Computed values

6-atom Ru cluster on the bare RuO2(110) surface, lowest-energy isomer identified, without surface reaction by DFT-PBEsol (remark: the same calculation in r2SCAN+rVV10 missed its lab check; rests on an intact structure that is metastable against reacting with the surface; the slab's magnetism may be an artefact) -> energy to split into adsorbed clusters of 4 and 2 atoms 2.38 eV, energy to split into adsorbed clusters of 3 and 3 atoms 2.69 eV
α-quartz SiO2 (P3221), defect pair of a vacancy on the Si sublattice and a H interstitial defect, charge 0, spin 1/2, about C1 symmetry, nucleus: Si with 4 O at 1.59 to 1.71 Å, 2.46 Å from the atom with the most spin by r²SCAN on HSE06 geometries -> net spin on the atom (in its Voronoi cell) 0.004 electrons
C (Fd-3m), Co on C's site by DD-RSH-CAM -> distance from the Co atom to its nearest neighbour, C (charge -2) 1.78 Å, displacement of the Co atom from the lattice site (charge -2) 0.00 Å
bare C54-TiSi2(001), surface Ti atom (bonded to 7 Si, and to O and C of the adsorbate; level with the adsorbate-free surface's top heavy atom; one of 2 alike) beside intact adsorbed W(CO)6, coverage 0.64 per nm² by PBEsol ΔSCF on r²SCAN+rVV10 geometries (remark: its lab check passed, but had no case like this; the thin slab distorts; the surface is metastable, as it has a lower form; at best metastable, as a reacted form is lower) -> core-level Ti 2p3/2 binding-energy shift (relative to the substrate's own line) 0.63 eV
Nb2N (P-31m), Ni on Nb's site by RPBE on r²SCAN geometries (remark: not checked against measurements) -> solution energy (against bulk Ni and bulk Nb) 2.18 eV
B–O bond scission of BO* to B* + O* over the Al termination of Al3Ti(110) by harmonic transition-state theory on optB88-vdW//rev-vdW-DF2 (remark: the same calculation in rev-vdW-DF2 missed its lab check on barriers) -> log10 of the forward rate constant in s⁻¹ (200 °C) 0.4, log10 of the forward rate constant in s⁻¹ (300 °C) 2.6, log10 of the forward rate constant in s⁻¹ (400 °C) 4.1
bare C54-TiSi2(001) versus amorphous SiO2 with 4.1 OH per nm², initial uptake of bis(tert-butylimido)bis(dimethylamido)molybdenum with no inhibitor, precursor at 10 Pa by transition-state theory on r²SCAN+rVV10 (no better than guessing on published processes) (remark: this method missed its lab check on sticking probabilities; first steps on ideal surfaces, not a film's selectivity; one patch of a glass that a learned potential made; the slab has a lower form; this approach missed its lab check on selectivity; uptake on SiO2 may be too high; uptake on TiSi2(001) may be too high) -> log10 of the uptake rate on TiSi2(001) over that on SiO2 (150 °C) 0.0, log10 of the uptake rate on TiSi2(001) over that on SiO2 (250 °C) 0.0, log10 of the uptake rate on TiSi2(001) over that on SiO2 (350 °C) 0.0
Al(CH3)2* → Al(CH3)* + CH3* on Al-terminated RuAl(100) by optB88-vdW//rev-vdW-DF2 (remark: the same calculation in rev-vdW-DF2 missed its lab check) -> activation barrier from the adsorbed reactant 0.55 eV